DFT results

PBEsol predicts that smithsonite (ZnCO3) in R-3c, rhombohedral (+1% uniaxial strain parallel to [1-100]) has an E(ε) − E(0) of 0.488 meV/atom and a σ_uniaxial (tensile > 0) of 1.868 GPa.
PET-MAD-S 1.6 (machine-learned potential) gives IrPd2NiGe2 in P-4m2 (+0.8% uniaxial strain along [001]) an E(ε) − E(0) of 0.743 meV/atom and a σ_uniaxial (tensile > 0) of 1.947 GPa.
PET-OMAD-S (machine-learned potential) gives tetragonal Ir2Cu in I4/mcm, tetragonal ((001) plane strained biaxially by -1%) an E(ε) − E(0) of 3.286 meV/atom and an average in-plane stress (σxx + σyy)/2 (tensile > 0) of -3.894 GPa.
MACE-MPA-0 (machine-learned potential) predicts that cubic perovskite SrCoO3 ((001) plane strained biaxially by -2%) has an E(ε) − E(0) of 2.637 meV/atom and an average in-plane stress (σxx + σyy)/2 (tensile > 0) of -2.078 GPa.
GFN1-xTB (tight binding) gives 2H-Si0.5Ge0.5 (-2% uniaxial strain parallel to [1-100]) an E(ε) − E(0) of 3.220 meV/atom and a σ_uniaxial (tensile > 0) of -2.218 GPa.
PBEsol gives B20 RuSi (+3.6% biaxial strain in (001), no Poisson relaxation) an E(ε) − E(0) of 46.20 meV/atom and an average in-plane stress (σxx + σyy)/2 (tensile > 0) of 14.52 GPa.
PET-OMAD-S (machine-learned potential) predicts that orthorhombic ordered In0.5Ga0.5Se0.25Te0.75 in Fmm2, orthorhombic ((001) plane strained biaxially by +1.2%) has an E(ε) − E(0) of 1.402 meV/atom and an average in-plane stress (σxx + σyy)/2 (tensile > 0) of 0.682 GPa.
SevenNet-0 (machine-learned potential) gives Sn2SSe in Pmm2 (+1.5% uniaxial strain along [001], other dimensions held) an E(ε) − E(0) of 0.725 meV/atom and a σ_uniaxial (tensile > 0) of 0.536 GPa.
revPBE gives trigonal Te (+0.8% uniaxial strain parallel to [1-100]) an E(ε) − E(0) of 0.123 meV/atom and a σ_uniaxial (tensile > 0) of 0.080 GPa.
r²SCAN+rVV10 predicts that InGa3TeSe3 in P3m1 (-1.5% biaxial strain in the (0001) plane) has an E(ε) − E(0) of 4.174 meV/atom and an average in-plane stress (σxx + σyy)/2 (tensile > 0) of -1.679 GPa.
PBEsol gives NaNO2 in Imm2 (+0.8% uniaxial strain along [001]) an E(ε) − E(0) of 0.036 meV/atom and a σ_uniaxial (tensile > 0) of 0.463 GPa.
PBE gives rhombohedral Cu3Zn2 in R-3m, rhombohedral ((0001) plane strained biaxially by +4.5%) an E(ε) − E(0) of 23.54 meV/atom and an average in-plane stress (σxx + σyy)/2 (tensile > 0) of 6.071 GPa.
PET-OMAD-S+D3(BJ) (machine-learned potential) predicts that monoclinic ordered Mo0.25W0.75S1.5Se0.5 in Cm, monoclinic (+0.8% uniaxial strain parallel to [001]) has an E(ε) − E(0) of 0.725 meV/atom and a σ_uniaxial (tensile > 0) of 1.727 GPa.
PET-OMat-S (machine-learned potential) gives monoclinic Ge3Sc2Se3Te3 in C2/m, monoclinic (+1.6% uniaxial strain parallel to [001]) an E(ε) − E(0) of 1.279 meV/atom and a σ_uniaxial (tensile > 0) of 0.983 GPa.
EAM (force field) gives orthorhombic W2Ta3 in Fmmm, orthorhombic (-3% uniaxial strain parallel to [100]) an E(ε) − E(0) of 10.12 meV/atom and a σ_uniaxial (tensile > 0) of -6.274 GPa.
MACE-MPA-0 (machine-learned potential) gives rhombohedral Ta8C5 in R-3m, rhombohedral (uniaxially strained by +3% along [0001], zero transverse strain) an E(ε) − E(0) of 13.35 meV/atom and a σ_uniaxial (tensile > 0) of 10.37 GPa.
PW91 gives rhombohedral ordered ZnS0.5Se0.5 in R3m, rhombohedral (+2.4% uniaxial strain parallel to [0001]) an E(ε) − E(0) of 3.925 meV/atom and a σ_uniaxial (tensile > 0) of 2.458 GPa.
PET-OMat-S (machine-learned potential) predicts that HfNbO4 in P-4m2 (+0.75% uniaxial strain along [100]) has an E(ε) − E(0) of 0.510 meV/atom and a σ_uniaxial (tensile > 0) of 1.848 GPa.
PBEsol predicts that monoclinic CaMgZn4As4 in P2/m, monoclinic (+0.75% [100]/[010] shear strain) has an E(ε) − E(0) of 0.077 meV/atom and a shear stress of 0.169 GPa.
PET-OMAD-S+D3(BJ) (machine-learned potential) gives a sheet of Al4TeSe2S (+4% uniaxial strain in its plane, at right angles to a shortest lattice vector) an E(ε) − E(0) of 8.649 meV/atom and a σ2D (uniaxial, tensile positive) of 2.355 N/m.
SevenNet-0 (machine-learned potential) gives Mg4Zn4S5Se3 in R3m (-1% biaxial strain in the (0001) plane) an E(ε) − E(0) of 1.563 meV/atom and an average in-plane stress (σxx + σyy)/2 (tensile > 0) of -1.100 GPa.
Stillinger-Weber (force field) gives zinc-blende ZnS ((001) plane strained biaxially by -3.6%) an E(ε) − E(0) of 20.21 meV/atom and an average in-plane stress (σxx + σyy)/2 (tensile > 0) of -5.422 GPa.
PBEsol gives AlF3 in Pm-3m (+1.5% uniaxial strain along [001]) an E(ε) − E(0) of 1.942 meV/atom and a σ_uniaxial (tensile > 0) of 4.241 GPa.
r²SCAN predicts that cubic ordered Ba0.5Sr0.5Zr0.5Ti0.5O3 in F-43m, cubic ((001) plane strained biaxially by -1%) has an E(ε) − E(0) of 3.456 meV/atom and an average in-plane stress (σxx + σyy)/2 (tensile > 0) of -3.897 GPa.